Computed values

Q: What does a model fitted to full electron-phonon transport (PBEsol, on bands fitted to HSE06's) give for WSeS in P-6m2 (carriers: holes)?
A: The peak directionally averaged thermoelectric power factor for holes, predicted by a model fit to full matrix elements is 41 μW/(cm K²).

Q: What does a model fitted to full electron-phonon transport (PBEsol, on bands fitted to HSE06's) give for epsilon-molybdic anhydride?
A: The peak directionally averaged thermoelectric power factor for holes, predicted by a model fit to full matrix elements is 8.8 μW/(cm K²).

Task: estimate the a model fitted to full electron-phonon transport (PBEsol, on bands fitted to HSE06's) result for TmTh2Pt2AgSn3 in P3m1 (carriers: holes).
Answer: peak directionally averaged thermoelectric power factor for holes, predicted by a model fit to full matrix elements 36 μW/(cm K²)

Task: estimate the a model fitted to full electron-phonon transport (PBEsol, on bands fitted to HSE06's) result for r-boron nitride in R3m, #160 (carriers: holes) (remark: not converged).
Answer: peak directionally averaged thermoelectric power factor for holes, predicted by a model fit to full matrix elements 170 μW/(cm K²)

Q: What does a model fitted to full electron-phonon transport (PBEsol, on bands fitted to HSE06's) give for SrTi2O5 in Cmcm, #63 (remark: not converged)?
A: The peak directionally averaged thermoelectric power factor for holes, predicted by a model fit to full matrix elements is 6.4 μW/(cm K²).

Task: estimate the a model fitted to full electron-phonon transport (PBEsol, on bands fitted to HSE06's, with spin-orbit coupling) result for InAl2Sb3 in Cmc21, #36 (remark: not converged).
Answer: peak directionally averaged thermoelectric power factor for holes, predicted by a model fit to full matrix elements 17 μW/(cm K²)

Task: estimate the a model fitted to full electron-phonon transport (PBEsol, on bands fitted to HSE06's, with spin-orbit coupling) result for ZnBe3Se4 in Pmm2, #25 (carriers: holes).
Answer: peak directionally averaged thermoelectric power factor for holes, predicted by a model fit to full matrix elements 8.3 μW/(cm K²)

Q: What does a model fitted to full electron-phonon transport (PBEsol, on bands fitted to HSE06's) give for Ag2GaAlO4 in P-3m1, #164?
A: The peak directionally averaged thermoelectric power factor for holes, predicted by a model fit to full matrix elements is 26 μW/(cm K²).

Task: estimate the a model fitted to full electron-phonon transport (PBEsol, on bands fitted to HSE06's, with spin-orbit coupling) result for WBSe2S in P3m1 (carriers: holes).
Answer: peak directionally averaged thermoelectric power factor for holes, predicted by a model fit to full matrix elements 18 μW/(cm K²)

Task: estimate the a model fitted to full electron-phonon transport (PBEsol, on bands fitted to HSE06's, with spin-orbit coupling) result for BAs in P63mc (carriers: holes).
Answer: peak directionally averaged thermoelectric power factor for holes, predicted by a model fit to full matrix elements 78 μW/(cm K²)

Q: What does a model fitted to full electron-phonon transport (PBEsol, on bands fitted to HSE06's, with spin-orbit coupling) give for Cd4TeSeS2 in I-42m, #121 (remark: not converged)?
A: The peak directionally averaged thermoelectric power factor for holes, predicted by a model fit to full matrix elements is 6.2 μW/(cm K²).

Task: estimate the a model fitted to full electron-phonon transport (PBEsol, on bands fitted to HSE06's, with spin-orbit coupling) result for gallium mononitride (carriers: holes).
Answer: peak directionally averaged thermoelectric power factor for holes, predicted by a model fit to full matrix elements 29 μW/(cm K²)

Task: estimate the a model fitted to full electron-phonon transport (PBEsol, on bands fitted to HSE06's, with spin-orbit coupling) result for VBO4 in I-4, #82 (carriers: holes).
Answer: peak directionally averaged thermoelectric power factor for holes, predicted by a model fit to full matrix elements 11 μW/(cm K²)

Q: What does a model fitted to full electron-phonon transport (PBEsol, on bands fitted to HSE06's) give for LiAlSi3C4 in Pmn21, #31 (carriers: holes)?
A: The peak directionally averaged thermoelectric power factor for holes, predicted by a model fit to full matrix elements is 27 μW/(cm K²).

Q: What does a model fitted to full electron-phonon transport (PBEsol, on bands fitted to HSE06's, with spin-orbit coupling) give for half-Heusler ScNiSb in F-43m (carriers: holes)?
A: The peak directionally averaged thermoelectric power factor for holes, predicted by a model fit to full matrix elements is 42 μW/(cm K²).

Task: estimate the a model fitted to full electron-phonon transport (PBEsol, on bands fitted to HSE06's, with spin-orbit coupling) result for chalcopyrite CuBTe2 (carriers: holes).
Answer: peak directionally averaged thermoelectric power factor for holes, predicted by a model fit to full matrix elements 59 μW/(cm K²)